Calculated properties

crystal	space group	case	theory	remark	result
Sn2Zn2Y (001)	#63	6.5 Å film	DFT-r2SCAN	doubtful	density of states within about 0.2 eV of the Fermi level 0.601 states/eV per atom
AlCdSbTe	#160	substitutional zinc on the cadmium site, 1 in 7	evGW0@r2SCAN	-	computed widest gap near the Fermi level 1.915 eV; computed gap between filled and empty levels 1.915 eV
VCa3N3	#63	substitutional tin on the vanadium site, 1 in 4	DFT-r2SCAN	-	lattice constant a 8.648 Å; lattice constant b 10.36 Å; lattice constant c 5.036 Å; mean distance from the doped site to its 3 nearest neighbours 2.072 Å; change in volume per atom 1.839 %
CuNiSrSi (11-20)	#187	10.1 Å film	DFT-r2SCAN	-	mean distance to the nearest neighbour 2.488 Å; distance between the film's outermost nuclei 9.279 Å; shortest distance between two atoms 2.249 Å
Hf2GaC	R-3m	(11-20) surface, 8.1 Å film	r2SCAN+SOC	-	work function 3.35 eV
V3W3N4	P4mm	(110) surface, 6.1 Å film	DFT-PBEsol	-	surface energy 1.92 J/m²
SbSe2	C2/m	sheet, 4 layers	DFT (LDA)	-	ionization potential 4.80 eV
Mn3NbHf2	#123	-	BEEF-vdW	-	net magnetic moment 0.18 μB per atom
L10 RhV (101)	-	8.7 Å film	DFT-r2SCAN	-	surface energy 2.50 J/m²
C14 WBe2	#194	neutral tungsten vacancy, 36-atom cell, Be-rich	DFT-HSE06	doubtful: it includes the strain energy of another functional's geometry	formation energy 3.70 eV
PdV	#129	-	DFT (LDA)	doubtful	mean Fermi velocity 2.786 10⁵ m/s
Cu3Pd2Ba	#191	substitutional gold on the palladium site, 1 in 12	DFT-r2SCAN	-	substitution energy -0.08 eV